{"formula": "Cu₄P₆N₁₂O", "sg": "I4̄3m, cubic", "xc": "r2SCAN meta-GGA", "N(E) within ~0.4 eV of E_F [states/eV per atom]": 0.402, "spin polarization near the Fermi level [%]": -73.20, "largest local spin magnetic moment μ_spin [μ_B]": 0.555}
{"formula": "InSbTe₃", "sg": "Cm, monoclinic", "xc": "vdW-DF2", "N(E) within ~0.4 eV of E_F [states/eV per atom]": 0.226}